Simulation summary

Y4Pt4SnGe3 [P-43m] by MACE-MPA-0 (machine-learned potential) (remark: doubtful: the cell and its end members may not have kept one structure) → enthalpy of mixing ΔH_mix from the F4̄3m end members YPtSn and YPtGe 10.17 meV/atom